DFT results

Formula  System  Functional  Remark  Result
vitreous Hf2Si2O5N2  reaction Si-O + H2 → Si-H + H-O of one molecule with one Si-O bond, at one 1.63 Å bond picked for a low product, with the attacked Si bonded to 1 O and 3 N, and the leaving O to 1 Si and 2 Hf at angles of 123° and 126° to the bond, with the molecule beside it, before it reacts  r²SCAN+rVV10  a learned potential made the glass  distance from the attacked Si to the leaving O 1.63 Å; distance from the attacked Si to the molecule's attacking H 3.87 Å; distance from the molecule's attacking H to the transferred H 0.76 Å; distance from the leaving O to the transferred H 2.83 Å
borophosphosilicate glass (Si28B6P4O75, B:P:Si = 3:2:14)  reaction Si-O + HBr → Si-Br + H-O of one molecule with one Si-O bond, at one 1.62 Å bond picked for a low transition state, with the attacked Si bonded to 4 O, and the leaving O to 1 B and 1 Si at an angle of 123° to the bond, in the product  r²SCAN+rVV10  the glass is a bond-switching model; other bonds change too  distance from the attacked Si to the leaving O 3.89 Å; distance from the attacked Si to the molecule's Br 2.16 Å; distance from the molecule's Br to the transferred H 3.71 Å; distance from the leaving O to the transferred H 0.98 Å
borosilicate glass with four B to 15 Si (modelled as Si30B8O72)  reaction Si-O + HCl → Si-Cl + H-O of one molecule with one Si-O bond, at one 1.62 Å bond picked for a low transition state, with the attacked Si bonded to 4 O, and the leaving O to 1 B and 1 Si at an angle of 136° to the bond, in the product  r²SCAN+rVV10  the glass is a bond-switching model  distance from the attacked Si to the leaving O 3.51 Å; distance from the attacked Si to the molecule's Cl 2.05 Å; distance from the molecule's Cl to the transferred H 2.25 Å; distance from the leaving O to the transferred H 0.97 Å
porous carbon-doped oxide (SiCOH) with a methyl-to-silicon ratio of 2:3 (Si27C18O45H54 supercell)  reaction Si-O + H2S → Si-SH + H-O of one molecule with one Si-O bond, molecule in place ahead of cleavage of one typical 1.63 Å bond, between the attacked Si center with 3 O and 1 C ligands and a leaving O shared by 2 Si at an angle of 143 degrees  r²SCAN+rVV10  the glass is a bond-switching model  distance from the attacked Si to the leaving O 1.63 Å; distance from the attacked Si to the molecule's S 4.48 Å; distance from the molecule's S to the transferred H 1.35 Å; distance from the leaving O to the transferred H 4.17 Å